Computed values

At the r²SCAN shifted to the HSE06 gap level, triclinic SrCaCu(PO4)2 (P-1, #2) shows a refractive index at 589 nm in a direction 40° from the b axis of 1.65, a refractive index at 589 nm in a direction 45° from the a axis of 1.71 and a n at 589 nm along the indicatrix axis 13° from the crystallographic c axis of 1.73.